ZrNbC2 [P4/mmm] by WC (remark: doubtful: it includes the strain energy of another functional's geometry) → ΔHf -0.8 eV atom⁻¹
WSiGe [Cmmm], superlattice with a 1 + 1 repeat by r2SCAN+D3(BJ) → ΔHf -0.1 eV atom⁻¹
ZrWSn2Se8 [C2/m] by LDA → ΔHf -0.5 eV atom⁻¹
TiSe2, two-dimensional crystal by PBE+D3(BJ) → ΔHf -1.0 eV atom⁻¹
Ti4Si2PbGe [Pmmm], superlattice with a 1 + 1 repeat by LDA (remark: doubtful: the cell's symmetry or starting geometry may have kept it from a lower structure) → ΔHf -0.3 eV atom⁻¹
Cd3STeSe [Pmm2], superlattice with a 1 + 1 repeat by PET-OMAD-S+D3(BJ) (machine-learned potential) → ΔHf -0.5 eV atom⁻¹
SnPbCSi [Pm], superlattice with a 2 + 2 repeat by PET-OMAD-S (machine-learned potential) → ΔHf 0.9 eV atom⁻¹
SnGePAs [Cm] by PET-OMat-S (machine-learned potential) → ΔHf 0.0 eV atom⁻¹
Ga2AlInN2As2 [P3m1], superlattice with a 1 + 1 repeat by rSCAN (remark: doubtful: it includes the strain energy of another functional's geometry) → ΔHf -0.1 eV atom⁻¹
TiMo2RuCN [Imm2], superlattice with a 1 + 1 repeat by LAK (remark: doubtful: it includes the strain energy of another functional's geometry) → ΔHf -0.3 eV atom⁻¹
Mg3In3SiGe [P1], superlattice with a 2 + 2 repeat by PET-MAD-S 1.6 (machine-learned potential) → ΔHf 0.0 eV atom⁻¹
ZnCdHg2S4 [Pm], 3 + 3 superlattice by PBEsol → ΔHf -0.4 eV atom⁻¹
Y3Ge2F [P-4m2] by PBE → ΔHf -1.3 eV atom⁻¹
MnP-type PdSi [Pnma] by PET-OMat-S (machine-learned potential) → ΔHf -0.5 eV atom⁻¹ [experiment: formation enthalpy -57.8 kJ/mol]
TaNbW2Ge2Si6 [Pc], superlattice with a 2 + 2 repeat by PBEsol → ΔHf -0.4 eV atom⁻¹
GeSb2Se4, two-dimensional crystal by LDA (remark: doubtful: it includes the strain energy of another functional's geometry) → ΔHf -0.2 eV atom⁻¹
PdPtNi2Ge4 [Pm], 1 + 1 superlattice by PET-OMat-S (machine-learned potential) → ΔHf -0.4 eV atom⁻¹
Sr2TiSnO6 [P4/mmm] by SevenNet-l3i5 (machine-learned potential) → ΔHf -2.7 eV atom⁻¹
Hf2ZrSnH8 [R-3m], 2 + 2 superlattice by r2SCAN → ΔHf -0.3 eV atom⁻¹
NiPdAgSn [P4/nmm], superlattice with a 1 + 1 repeat by PBEsol → ΔHf -0.3 eV atom⁻¹
HfSnCO [R3m] by LAK (remark: doubtful: it includes the strain energy of another functional's geometry) → ΔHf -1.2 eV atom⁻¹
SnPbGe2P2As2 [Cm], superlattice with a 1 + 1 repeat by r2SCAN+SOC (remark: doubtful: it includes the strain energy of another functional's geometry) → ΔHf 0.1 eV atom⁻¹
TiNbRu2Al4 [P-4m2] by PBE → ΔHf -0.4 eV atom⁻¹
TiVO4 [Pnc2] by WC (remark: doubtful: it includes the strain energy of another functional's geometry) → ΔHf -2.7 eV atom⁻¹